tetragonal GaYLi2Te4 (I-4) by GGA-PBEsol (remark: without LO-TO splitting) -> top zone-centre optical mode 318 cm^-1
tetragonal Cs2SeCl4Br2 (I4/mmm), ε_biax = +3% in the (001) plane by r²SCAN (remark: without LO-TO splitting) -> top zone-centre optical mode 257 cm^-1